## Mg<sub>2</sub>Al<sub>2</sub>S<sub>5</sub> (space group P-3m1, #164)
r²SCAN results
E<sub>f</sub>: -1.45 eV/atom

## Ag<sub>2</sub>CdSnTe<sub>3</sub>S (010) (space group Cm, #8)
r²SCAN+rVV10 results
remark: perhaps lowered by a distortion
surface energy: 0.47 J/m^2

## K2O8RbScV2 (space group P-3m1)
r²SCAN+rVV10 results
DOS effective mass of electrons m<sub>de</sub>: 2.53 m_e
hole density-of-states effective mass: 8.63 m_e
minimum CB to CB+1 separation ΔE<sub>min</sub> around the CBM: 0.00 eV
effective electron mass m<sub>n</sub>* in the direction of lowest mass: 1.25 m_e
electron effective mass in the heaviest direction: 3.34 m_e
energy separation between the CBM and the opposite-spin conduction band edge: 0.00 eV

## AgC<sub>3</sub>O<sub>5</sub>N<sub>5</sub> (space group P2<sub>1</sub>/c, #14)
r²SCAN results
self-trapped hole level depth: 1.01 eV
self-trapping energy of the hole polaron: 0.427 eV

## Cs<sub>3</sub>Ta(O<sub>2</sub>)<sub>4</sub> (110) (space group I-42m, #121)
r²SCAN results
remark: may be polar
surface energy: 0.43 J/m^2

## La2CuSb4 (space group P-4m2)
r²SCAN results
E<sub>f</sub>: -0.92 eV/atom

## Au2(SeO3)2(SeO4) (space group Cmc21)
r²SCAN+rVV10 results
cell volume per atom: 14.5 A^3/atom

## 1T-ZrTe<sub>2</sub> (space group P-3m1, #164)
r²SCAN+D4 results
sliding barrier ΔE<sub>slide</sub>: 2.86 meV/Å²
interlayer sliding barrier (at the harder gap if there are two): 2.86 meV/Å²

## TiNbRe2 (space group Fm-3m)
r²SCAN results
magnetic moment per atom: 0.00 μ_B/atom

## KCuSn<sub>3</sub> (112) (space group I4mm, #107)
r²SCAN results
surface energy: 0.45 J/m^2

## Ni3Pd4 (space group C2/m), (001) surface
r²SCAN results
work function: 4.70 eV

## Sc2SnTe4 (space group Pnma)
HSE06 results
calculated E<sub>g</sub>^dir: 1.30 eV
calculated electronic band gap E<sub>g</sub> with SOC included: 0.89 eV

## Ta<sub>5</sub>Ga<sub>3</sub> (110) (space group I4/mcm, #140), slab: large
r²SCAN results
ΔE_H* (r2SCAN): -1.141 eV

## LiCuAl2Te4 (space group I-4), (100) surface
the study of adsorption in HSE06 (starting from r²SCAN's structures) results
H adsorption energy (HSE06): 0.38 eV

## V<sub>64</sub>RhAl<sub>31</sub>C<sub>32</sub> (space group P-6m2, #187)
r²SCAN results
calculated energy band gap: 0.00 eV

## Zr<sub>2</sub>CuSi<sub>2</sub> (space group C2/m, #12)
r²SCAN+rVV10 results
ρ: 6.18 g/cm^3
E<sub>hull</sub> (compound itself excluded from the hull): 7 meV/atom
energy of cohesion: 5.98 eV/atom
Fermi-level density of states: 0.42 per eV per atom

## HfSe2I2 (space group C2/m)
HSE06 results
E<sub>f</sub>: -0.99 eV/atom

## Cu<sub>5</sub>Ge<sub>2</sub> (041) (space group Cmcm, #63)
r²SCAN results
surface energy: 1.02 J/m^2

## AgBi5S8 (space group F-43m)
r²SCAN+rVV10 results
shear modulus G: 8 GPa
Young's modulus (Y): 23 GPa

## BaPb(BO<sub>3</sub>)<sub>2</sub> (space group R-3, #148)
HSE06 with spin-orbit coupling where it matters, at 300 K results
electron density-of-states effective mass (HSE06): 1.03 m_e

## SrBePF (space group P4/nmm)
r²SCAN results
shear modulus G: 46 GPa
Young's modulus (Y): 115 GPa

## Zr<sub>3</sub>Ta<sub>2</sub>Ga<sub>3</sub> (space group P6<sub>3</sub>/mcm, #193)
r²SCAN+rVV10 results
shear modulus G: 93 GPa
Young's modulus (Y): 231 GPa

## LiCu<sub>2</sub>F<sub>5</sub> (space group C2/c, #15)
r²SCAN results
E<sub>f</sub>: -2.12 eV/atom

## Cs<sub>2</sub>SrCl<sub>4</sub> (space group I4/mmm, #139)
r²SCAN results
cell volume per atom: 39.5 A^3/atom

## Be<sub>8</sub>Cd<sub>8</sub>Si<sub>16</sub>As<sub>31</sub>P (110) (space group P1, #1)
r²SCAN results
surface energy: 0.74 J/m^2

## Pb<sub>31</sub>BiSe<sub>32</sub> (space group Pm-3m, #221)
r²SCAN+rVV10 results
ρ: 8.20 g/cm^3
E<sub>hull</sub> (compound itself excluded from the hull): 9 meV/atom
energy of cohesion: 3.53 eV/atom
Fermi-level density of states: 0.11 per eV per atom

## TiNb<sub>3</sub>Sn<sub>2</sub>C<sub>2</sub> (space group P3m1, #156)
r²SCAN results
shear modulus G: 81 GPa
Young's modulus (Y): 206 GPa

## antiperovskite Pr<sub>3</sub>InN (100)
RPBE results
E<sub>ads</sub>(H) from RPBE: -0.66 eV
RPBE-calculated adsorption energy E<sub>ads</sub> for NH: -1.54 eV
ΔE(*H) − ΔE(*NH) (GGA-RPBE): 0.89 eV

## CaAg<sub>3</sub>Ga<sub>2</sub> (space group Cmmm, #65)
r²SCAN results
calculated energy band gap: 0.00 eV

## Cd<sub>2</sub>ZnS<sub>3</sub> (space group Imm2, #44), neutral Va<sub>Cd</sub>
r²SCAN+rVV10 results
vacancy-induced Δμ<sub>tot</sub>: 0.00 Bohr magnetons

## AgAl<sub>5</sub>Te<sub>8</sub> (001) (space group P-42m, #111)
r²SCAN+rVV10 results
remark: may be polar
surface energy: 0.44 J/m^2

## Gd<sub>2</sub>Mo<sub>2</sub>O<sub>7</sub> (111) (space group Fd-3m, #227)
r²SCAN results
r2SCAN E<sub>ad</sub>(H<sub>2</sub>O): -0.84 eV
r2SCAN E<sub>ad</sub>(NH<sub>3</sub>): -0.93 eV
adsorption energy of H<sub>2</sub>O relative to that of NH<sub>3</sub> at the r²SCAN level: 0.095 eV